{"compound": "SnSiGeC", "space_group": "No. 25", "method": "LDA", "remark": "doubtful: it includes the strain energy of another functional's geometry", "E_mix (ref. SnSiGe₂ and SnSiC₂, both P4̄m2) [meV per atom]": 220.6}